First-principles data

A15 AuNb3, (211)-oriented surface by r2SCAN => surface energy σ 2.25 J/m²
monoclinic ZrNa2S3 (C2/m) by r2SCAN+rVV10 => BTE-calculated LTC along the a axis at 300 K using r2SCAN 3.07 W m-1 K-1, lattice thermal cond. κ_latt ∥ b (T = 300 K, r2SCAN, Boltzmann eq.) 2.64 W m-1 K-1, κL,c(300 K) from DFT (r2SCAN) + phonon BTE 2.05 W m-1 K-1, phonon mean-free-path at a normalised accumulated thermal conductivity of 0.5 at 300 K (Peierls–Boltzmann equation, r²SCAN) 21.5 nm, mean κ_lat at 300 K with no phonon–isotope scattering (r2SCAN phonon BTE) 2.54 W m-1 K-1, Γ_4ph/Γ_total of heat-carrying phonons at 300 K (r2SCAN, BTE) 10.0 %